{"formula": "gaseous Al(SH)", "case": "name: (sulfanyl)aluminium", "xc": "binary-encounter-Bethe (BEB) theory on G0W0 levels//ωB97X-D3(BJ)", "remark": "not checked against measurements", "incident electron energy at maximum ionization cross section [eV]": 51}
{"formula": "gaseous ZnFI", "case": "name: fluoroiodozinc", "xc": "binary-encounter-Bethe (BEB) theory on G0W0 levels//ωB97X-D3(BJ)", "remark": "not checked against measurements", "incident electron energy at maximum ionization cross section [eV]": 75}
{"formula": "gaseous SbCl2(SH)", "case": "name: dichloro(sulfanyl)antimony", "xc": "binary-encounter-Bethe (BEB) theory on G0W0 levels//ωB97X-D3(BJ)", "remark": "not checked against measurements", "incident electron energy at maximum ionization cross section [eV]": 62}
{"formula": "gaseous InBr3(OMe2)", "case": "name: tribromo(dimethyl ether)indium", "xc": "binary-encounter-Bethe (BEB) theory on G0W0 levels//ωB97X-D3(BJ)", "remark": "not checked against measurements", "incident electron energy at maximum ionization cross section [eV]": 68}
{"formula": "gaseous AsF", "case": "name: arsenic monofluoride", "xc": "binary-encounter-Bethe (BEB) theory on G0W0 levels//ωB97X-D3(BJ)", "remark": "not checked against measurements", "incident electron energy at maximum ionization cross section [eV]": 75}
{"formula": "gaseous AlMe2(OMe)", "case": "name: methoxodimethylaluminium", "xc": "binary-encounter-Bethe (BEB) theory on G0W0 levels//ωB97X-D3(BJ)", "remark": "not checked against measurements", "incident electron energy at maximum ionization cross section [eV]": 72}
{"formula": "gaseous AlCl2(dmp)", "case": "name: dichloro(3-dimethylaminopropyl)aluminium", "xc": "binary-encounter-Bethe (BEB) theory on G0W0 levels//ωB97X-D3(BJ)", "remark": "not checked against measurements", "incident electron energy at maximum ionization cross section [eV]": 70}
{"formula": "gaseous Ge(OMe)2", "case": "name: dimethoxogermanium", "xc": "binary-encounter-Bethe (BEB) theory on G0W0 levels//ωB97X-D3(BJ)", "remark": "not checked against measurements", "incident electron energy at maximum ionization cross section [eV]": 77}
{"formula": "gaseous MgCpCl", "case": "name: chloro(cyclopentadienyl)magnesium", "xc": "binary-encounter-Bethe (BEB) theory on G0W0 levels//ωB97X-D3(BJ)", "remark": "not checked against measurements", "incident electron energy at maximum ionization cross section [eV]": 68}
{"formula": "gaseous HNO3", "case": "name: nitric acid", "xc": "binary-encounter-Bethe (BEB) theory on G0W0 levels//ωB97X-D3(BJ)", "remark": "not checked against measurements", "incident electron energy at maximum ionization cross section [eV]": 102}
{"formula": "gaseous AlMe3(py)", "case": "name: trimethyl(pyridine)aluminium", "xc": "binary-encounter-Bethe (BEB) theory on G0W0 levels//ωB97X-D3(BJ)", "remark": "not checked against measurements", "incident electron energy at maximum ionization cross section [eV]": 70}
{"formula": "gaseous ZnH(NHtBu)", "case": "name: (tert-butylamido)hydridozinc", "xc": "binary-encounter-Bethe (BEB) theory on G0W0 levels//ωB97X-D3(BJ)", "remark": "not checked against measurements", "incident electron energy at maximum ionization cross section [eV]": 78}
{"formula": "gaseous SnBrI3", "case": "name: bromotriiodotin", "xc": "binary-encounter-Bethe (BEB) theory on G0W0 levels//ωB97X-D3(BJ)", "remark": "not checked against measurements", "incident electron energy at maximum ionization cross section [eV]": 54}
{"formula": "gaseous Sb(SH)", "case": "name: (sulfanyl)antimony", "xc": "binary-encounter-Bethe (BEB) theory on G0W0 levels//ωB97X-D3(BJ)", "remark": "not checked against measurements", "incident electron energy at maximum ionization cross section [eV]": 52}
{"formula": "gaseous ZnEt(OEt)", "case": "name: ethoxo(ethyl)zinc", "xc": "binary-encounter-Bethe (BEB) theory on G0W0 levels//ωB97X-D3(BJ)", "remark": "not checked against measurements", "incident electron energy at maximum ionization cross section [eV]": 82}
{"formula": "gaseous AlBr3(CO)", "case": "name: tribromo(carbonyl)aluminium", "xc": "binary-encounter-Bethe (BEB) theory on G0W0 levels//ωB97X-D3(BJ)", "remark": "not checked against measurements", "incident electron energy at maximum ionization cross section [eV]": 64}